{"compound": "H4NBr", "space_group": "P-43m", "method": "DFT (PBEsol)", "bulk modulus [GPa]": 24, "expt.": "H4NBr (solid, Pm-3m): bulk modulus 16.7 GPa (single crystal, 280 K, from single-crystal elastic constants, cubic)"}